DFT results

Crystal	Space group	Case	Method	Remark	Result
Ba3Ga3Si2NbO14	P321, trigonal	Al dopant on a Si site (AlSi), 1 out of 4	HSE06	doubtful: it includes the strain energy of another functional's geometry	substitution energy E_sub 3.40 eV
CoTa4P	I422, tetragonal	C dopant on a P site (CP), 1 out of 4	LDA	doubtful: it includes the strain energy of another functional's geometry	substitution energy E_sub 2.92 eV
orthorhombic perovskite ZnGeO3	-	In dopant on a Zn site (InZn), 1 out of 8	SOGGA11	doubtful	substitution energy E_sub 1.09 eV
intermetallic TbRuGa₃	Pm3̄m, No. 221	neutral antisite Tb on the Ru sublattice, 30-atom cell	PBEsol	-	mean outward NN displacement Δr around the defect 0.134 Å; largest displacement of a host atom 0.141 Å
Al5In2P4Sb3	Cm, monoclinic	-	HSE06	-	calculated widest band gap in the vicinity of the Fermi level 1.048 eV; calculated E_gap (HOMO-LUMO) 1.048 eV
PtAgRbF6	P312, trigonal	neutral interstitial O (O(i)), 27-atom cell, μi = μi(pure element)	HSE06	doubtful: it includes the strain energy of another functional's geometry	defect formation energy 2.08 eV
Al4Cu2Ni	I4/mmm, tetragonal	neutral vacancy on the Cu sublattice (VCu), 28-atom cell, μi = μi(pure element)	HSE06	doubtful: it includes the strain energy of another functional's geometry	defect formation energy 0.42 eV
CuAg	R-3m, rhombohedral	(11-20) facet, slab thickness = 5.5 Å	PBEsol	-	E_vac − EF 4.36 eV
InSb4Te7	P-3m1, trigonal	neutral In on the Sb site (InSb) (site 1 of 2), periodic cell with 36 atoms	MS0	-	D(E) averaged from about 0.4 eV below to about 0.4 eV above EF 0.240 states/eV per atom
Cu2ThBa2Se5	C2/m, monoclinic	-	r²SCAN	-	mean atomic volume 26.9 Å^3/atom
Pt5Mo	-	thin film exposing the (010) face, slab thickness of about 12 Å	PBEsol	-	D(E) averaged from about 0.2 eV below to about 0.2 eV above EF 1.256 states/eV per atom
RbLiSiF6	P312	neutral F vacancy, 27-atom cell	HSE06	-	calculated widest band gap in the vicinity of the Fermi level 5.907 eV; calculated E_gap (HOMO-LUMO) 2.418 eV; cell spin magnetic moment 1 μB; maximum local spin moment 0.129 μB
Al4Ga4PAs7	R3, rhombohedral	Ge dopant on an Al site (GeAl) (site 2 of 2), 1 out of 8	r²SCAN	-	lattice constant a 9.848 Å; c lattice constant 11.95 Å; ⟨dNN⟩ (dopant site, 4-fold coordination) 2.553 Å; relative change in volume per atom 0.513 %
PdCo4Hf5	P4/mmm, tetragonal	(110) facet, slab thickness = 8.8 Å	r²SCAN+rVV10	-	calculated electronic band gap 0.00 eV
BiAuPd14	P4/mmm, tetragonal	neutral Au on the Pd site (AuPd) (site 4 of 5), periodic cell with 32 atoms	r²SCAN	-	mean outward NN displacement Δr around the defect 0.017 Å; largest displacement of a host atom 0.018 Å
La2PdZnAs2O2	P-4m2	-	PBEsol	-	D(E) averaged from about 0.4 eV below to about 0.4 eV above EF 0.387 states/eV per atom
alpha-quartz SiO2	P3221	Re substituting for Si, 1 in 9	TPSS	doubtful: differences from other cells or methods may come from unequal k-meshes, smearings or other settings	maximum local spin moment 0.773 μB
Al4InP3Sb2	R3m, rhombohedral	-	PET-OMAD-S (machine-learned potential)	-	E_form -0.27 eV per atom
Y4O	Pm-3m, cubic	neutral vacancy on the O sublattice (VO), 35-atom host supercell, Y-rich regime	HSE06	doubtful: it includes the strain energy of another functional's geometry	defect formation energy -0.30 eV
Ga12TeSe5S4	P2/m, monoclinic	-	MACE-MPA-0 (machine-learned potential)	-	bulk modulus B0 41 GPa
PbInClI2	Cmcm, orthorhombic	2D form, 3 monolayers	HSE06	-	ionization energy 5.75 eV
2H-BaNiO3	P63/mmc	Si substituting for O, 1 in 18	MS-PBEl	-	cell spin magnetic moment 4 μB; maximum local spin moment 0.793 μB
GaNb4Sb2	I4/mcm, tetragonal	(101) facet, slab thickness = 11.2 Å	HSE06	doubtful: it includes the strain energy of another functional's geometry	surface energy γ 1.86 J m⁻²
SbTeSe	C2/m, monoclinic	-	HSE06	doubtful: it includes the strain energy of another functional's geometry	E_form -0.13 eV per atom
Sr3ZnIn	Cmcm	-	HSE06	doubtful: it includes the strain energy of another functional's geometry	E_form -0.25 eV per atom
Al2GaRu3	Cmmm, orthorhombic	neutral vacancy on the Ga sublattice (VGa), 24-atom cell, μi = μi(pure element)	r²SCAN+SOC	-	defect formation energy 3.82 eV
Cu4Pd5	I4/mmm, tetragonal	-	r²SCAN+SOC	-	calculated electronic band gap 0.00 eV
Au3Ge2	P-1	(010) surface, 5.3 Å film	LDA	-	E_vac − EF 4.81 eV
Ga7InAs2Sb6	P1, triclinic	-	r²SCAN	-	calculated widest band gap in the vicinity of the Fermi level 0.259 eV; calculated E_gap (HOMO-LUMO) 0.259 eV
Ba2LaIrO6	R-3	N substituting for O, 1 in 18	HSEsol	-	D(E) averaged from about 0.4 eV below to about 0.4 eV above EF 0.014 states/eV per atom; cell spin magnetic moment 3 μB; maximum local spin moment 1.024 μB
Co6Fe3Al2In	Immm	-	r²SCAN	-	D(E) averaged from about 0.4 eV below to about 0.4 eV above EF 0.491 states/eV per atom; spin polarisation near the Fermi level -25.16 %; G_Hill 102.2 GPa; isotropic Young's modulus in the Voigt–Reuss–Hill (VRH) scheme 258.9 GPa; maximum local spin moment 2.996 μB; excess enthalpy over a mechanical mixture of Fm-3m Co2FeAl and Fm-3m Co2FeIn 14.02 meV per atom
ZrLa6O12	R-3, rhombohedral	neutral vacancy on the O sublattice (VO) (next to 4 La), 38-atom cell, μi = μi(pure element)	PBEsol	-	defect formation energy -0.38 eV